Calculated properties

Compound, Symmetry, Functional, Remark, Result
hafnium vanadium telluride Hf2VTe6, "C2/m, No. 12", rVV10, -, density of states within about 0.2 eV of the Fermi energy 0.558 states/eV per atom; spin polarization around the Fermi energy 62.21 %; modulus of rigidity (Hill average) 11.87 GPa; VRH-averaged elastic modulus E 31.36 GPa; largest atomic spin magnetic moment 1.654 Bohr magnetons; Poisson's ratio (Voigt–Reuss–Hill average) 0.321
Cr-Co-Ir compound Cr2Co3Ir3, "Fmmm, No. 69", optPBE-vdW, doubtful, density of states within about 0.2 eV of the Fermi energy 1.040 states/eV per atom; spin polarization around the Fermi energy 45.37 %; largest atomic spin magnetic moment 1.893 Bohr magnetons
strontium indium germanide Sr2In6Ge, "P-3m1, No. 164", WC, -, density of states within about 0.2 eV of the Fermi energy 0.495 states/eV per atom
Hf2FeIr2CoGa2, "P-4m2, No. 115", DFT-LDA, -, density of states within about 0.2 eV of the Fermi energy 0.486 states/eV per atom; spin polarization around the Fermi energy -12.13 %; largest atomic spin magnetic moment 0.689 Bohr magnetons
zirconium hafnium molybdenum nitride ZrHfMoN3, "I4mm, No. 107", r2SCAN meta-GGA, -, density of states within about 0.2 eV of the Fermi energy 0.451 states/eV per atom
iridium germanide IrGe2, "C2/m, No. 12", DFT (PBEsol), -, density of states within about 0.2 eV of the Fermi energy 0.316 states/eV per atom
Hf-Ir-Sn compound HfIr6Sn, "P4/mmm, No. 123", vdW-DF2, -, density of states within about 0.2 eV of the Fermi energy 0.753 states/eV per atom
Co-Ir-Ag-Cu compound CoIrAgCu, "Pmm2, No. 25", HSE12s, doubtful: it relaxed to a cell whose proportions differ from the given one's by over 8%, density of states within about 0.2 eV of the Fermi energy 0.262 states/eV per atom; spin polarization around the Fermi energy -12.54 %; largest atomic spin magnetic moment 2.719 Bohr magnetons